DFT results

* GaAl4BN6 (No. 143), neutral V_Ga center, 72-atom cell: revTPSS total spin magnetic moment of the cell 3 μB, maximum atom-resolved spin moment 0.486 μB
* InAu2Sb (No. 166): HSE (remark: doubtful: it includes the strain energy of another functional's geometry) formation energy per atom -0.05 eV per atom
* LuCoO3 perovskite(100) surface, 5.4 Å film: HSE E_vac − E_CBM 3.85 eV
* RbAuSe (Cmcm), (100) surface, 13.5 Å film: HSE calculated direct band gap 2.572 eV
* Mn4Co3Ni(100) surface (No. 139), 10.0 Å film: r2SCAN+rVV10 density of states within about 0.2 eV of the Fermi energy 0.603 states/eV per atom, spin polarization ratio near the Fermi energy 39.32 %, maximum atom-resolved spin moment 3.760 μB
* LaRhGe (I41md), (110) surface, 6.1 Å film: GGA-PBEsol density of states within about 0.2 eV of the Fermi energy 0.779 states/eV per atom
* Ra2LuMoO6(110) surface (No. 225), 11.8 Å film: HISS (remark: doubtful: it includes the strain energy of another functional's geometry) surface energy σ 1.10 J m-2
* HfZnGa2 (No. 123): GGA-PBEsol single-crystal elastic constant C33 225.6 GPa, single-crystal elastic constant C44 68.31 GPa, ν_H 0.250, longitudinal sound speed in the polycrystalline material 4.620 km s⁻¹, S-wave velocity of the polycrystalline material 2.666 km s⁻¹, θ_D from elastic constants 349.4 K